Simulation summary

When the reaction O-SiH2(NEt2)* + H2O → O-SiH(NEt2)(OH)* + H2 (co-reactant's ligand exchange; following O-H* + SiH2(NEt2)2 → O-SiH2(NEt2)* + HNEt2; the grafted Si is bonded to one O of the surface) on (101) surface of α-cristobalite SiO2 with 4.9 Q³ silanols per nm² (cell area 1.63 nm²) is calculated with r²SCAN+rVV10, the change in zero-point energy from the adsorbed initial state to the transition state is -0.11 eV, the vibrational zero-point contribution to the saddle-point energy relative to the reactants at infinite separation is 0.00 eV, the ZPE correction to E_ads (before reaction) is 0.11 eV and the reaction zero-point energy change ΔZPE (infinitely separated reactants to infinitely separated products) is -0.13 eV.
We ran r²SCAN+rVV10 on the etch step CCl4(g) → CCl3 (on 2 Al) + Cl (on 1 Al), where the CCl3 is held only through its Cl, with no bond from its C to the surface (CCl4 breaking its C-Cl bond) on uncovered AlN (10-10) crystal face (cell area 0.93 nm²) and found that its ΔE_ZPE, adsorbed reactant to TS is -0.02 eV, its transition-state ZPVE relative to that of the separated reactants is -0.01 eV and its ZPE correction to E_ads (before reaction) is 0.01 eV.